DFT results

Formula, Space group, Method, Result
antiperovskite Y₃SnC, -, r²SCAN, mean on site force constant (Y) 123 N/m; mean on site force constant (Sn) 70 N/m; mean on site force constant (C) 140 N/m
K₂Cd₂O₃, P2₁/c, r²SCAN, mean on site force constant (K) 44 N/m; mean on site force constant (Cd) 151 N/m; mean on site force constant (O) 119 N/m
In₂MoSbO₈, Cmmm, r²SCAN+U, mean on site force constant (In) 279 N/m; mean on site force constant (Mo) 466 N/m; mean on site force constant (Sb) 527 N/m; mean on site force constant (O) 225 N/m
PdIn, Pm-3m, r²SCAN, mean on site force constant (Pd) 56 N/m; mean on site force constant (In) 106 N/m
Ba2MgSnS5, Cmc21, r²SCAN+rVV10, mean on site force constant (Ba) 81 N/m; mean on site force constant (Mg) 77 N/m; mean on site force constant (Sn) 220 N/m; mean on site force constant (S) 100 N/m
Fe₉Co₇, Pm-3m, r²SCAN, mean on site force constant (Fe) 197 N/m; mean on site force constant (Co) 196 N/m
MnVO(PO4), P-1, r²SCAN+U, mean on site force constant (Mn) 152 N/m; mean on site force constant (V) 309 N/m; mean on site force constant (P) 976 N/m; mean on site force constant (O) 314 N/m
MgNiPt₂O₆, Cmmm, r²SCAN+U, mean on site force constant (Mg) 115 N/m; mean on site force constant (Ni) 376 N/m; mean on site force constant (Pt) 686 N/m; mean on site force constant (O) 291 N/m
Cd₃BeTe₄, I-42m, r²SCAN+rVV10, mean on site force constant (Cd) 79 N/m; mean on site force constant (Be) 88 N/m; mean on site force constant (Te) 114 N/m
MgGa₄O₇, C2/c, r²SCAN, mean on site force constant (Mg) 167 N/m; mean on site force constant (Ga) 375 N/m; mean on site force constant (O) 264 N/m
Cu2InF6, Pnnm, r²SCAN, mean on site force constant (Cu) 130 N/m; mean on site force constant (In) 314 N/m; mean on site force constant (F) 96 N/m
fluorite-type AuGa₂, -, r²SCAN, mean on site force constant (Au) 120 N/m; mean on site force constant (Ga) 79 N/m